First-principles data

r²SCAN+rVV10 predicts that CaCoNi$_2$Ga$_4$ in R$\bar{3}$m, No. 166 has an E$_f$ of -0.38 eV/atom.
r2SCAN gives the (100) surface of Ti5In2Bi in I4/mmm (4.2 Å film) an electron work function of 4.06 eV.
HSE06 gives S substituting for Cl in BaVO3Cl in Pnma (1 in 8) (remark: doubtful: two programs disagree under PBEsol) a maximum local spin moment of 0.777 Bohr magnetons.
PBEsol predicts that the neutral point defect $\mathrm{In_{P}}$ (site 5 of 6) in In$_2$Ga$_2$P$_3$As in P3m1, No. 156 (48-atom cell) (remark: doubtful) has a cell spin magnetic moment of 0.094 Bohr magnetons.
r2SCAN predicts that a (1 1 0)-oriented surface of Ru$_4$FeGa$_5$ in P4/mmm, No. 123 (6.3 Å film) has a net magnetic moment μ of 0.43 Bohr magnetons per atom.
r2SCAN predicts that the (100) surface of Y2Sc2Ge2N in I4/mmm (6.4 Å film) has a N(E) within ~0.2 eV of E$_F$ of 0.806 states/eV per atom.
SevenNet-l3i5 (machine-learned potential) gives a (1 0 0)-oriented surface of SrPdSb in I4$_1$md, No. 109 (9.0 Å film) a specific surface energy of 0.57 J/m².
HSE06 gives Au$_3$Sn$_3$Bi$_2$Sb in P1, No. 1 a calculated band gap of 0.00 eV.
r²SCAN+D4 predicts that the (110) surface of Cs2Ga2As2O in C2/m (7.6 Å film) has an ionisation energy of 3.08 eV.
r2SCAN predicts that the neutral point defect $\mathrm{Al_{Sb}}$ (next to 1 Al and 3 Ga) in Ga$_4$Al$_3$Sb$_7$ in R3, No. 146 (28-atom cell, from the pure elements) has a formation energy E$_f$ of 2.16 eV.
r²SCAN+SOC gives Nb$_8$Ge in Fmmm, No. 69 a N(E) within ~0.4 eV of E$_F$ of 0.948 states/eV per atom.
r2SCAN predicts that Cd substituting for Al (next to 8 Al, 2 Nb, 1 Ta and 1 W) in TaNbWAl9 in Fmm2 (1 in 27) has a substitutional energy of 0.92 eV.
r2SCAN gives the point defect $\mathrm{Al_{Ge}}$ in ordered Sn$_{0.4}$Ge$_{0.2}$Si$_{0.4}$ in C2/m, No. 12 (1 in 6) a substitutional energy of 0.36 eV.
SOGGA predicts that the point defect $\mathrm{I_{Te}}$ (site 2 of 5) in La$_4$SbTe$_7$ in P$\bar{4}$m2, No. 115 (1 in 14) has a N(E) within ~0.4 eV of E$_F$ of 0.201 states/eV per atom.
r2SCAN gives the (10-10) surface of FeIrGa in P-62m (10.3 Å film) a N(E) within ~0.2 eV of E$_F$ of 0.550 states/eV per atom, a spin polarization around the Fermi energy of -24.65 % and a maximum local spin moment of 3.299 Bohr magnetons.
r2SCAN gives the point defect $\mathrm{Al_{B}}$ in NiB in C2/c, No. 15 (1 in 16) a N(E) within ~0.4 eV of E$_F$ of 0.435 states/eV per atom.
r²SCAN+SOC gives the point defect $\mathrm{Ga_{Ta}}$ in Ta$_2$Si in I4/mcm, No. 140 (1 in 16) a N(E) within ~0.4 eV of E$_F$ of 0.474 states/eV per atom.
PBEsol gives Ti$_2$NbCo$_3$ in Imma, No. 74 a V/N of 12.9 Å^3/atom.
PBEsol gives the neutral point defect $\mathrm{V_{Hg}}$ (site 3 of 4) in Mg$_2$Hg$_4$Se$_3$Te$_3$ in P1, No. 1 (36-atom cell, from the pure elements) (remark: doubtful) a formation energy E$_f$ of 1.75 eV.
r2SCAN gives a (1 1 0)-oriented surface of Sr$_3$Mg$_2$ in P4/mmm, No. 123 (11.8 Å film) a N(E) within ~0.2 eV of E$_F$ of 1.066 states/eV per atom.
r2SCAN predicts that a (1 0 0)-oriented surface of triclinic CuWO$_4$ in P$\bar{1}$, No. 2 (9.3 Å film) (remark: not the ground state) has a net magnetic moment μ of 0.17 Bohr magnetons per atom.
LDA predicts that K substituting for Li in Rb2LiCdF6 in Fm-3m (1 in 4) has a N(E) within ~0.4 eV of E$_F$ of 0.634 states/eV per atom.
HSE06 gives the point defect $\mathrm{Zr_{Sc}}$ in Sc$_2$PBi in R$\bar{3}$m, No. 166 (1 in 14) a substitutional energy of 0.55 eV.
LDA gives a (0 1 0)-oriented surface of AuAg$_5$Zn$_6$ in Cmmm, No. 65 (19.7 Å film) (remark: doubtful: it includes the strain energy of another functional's geometry) a specific surface energy of 1.53 J/m².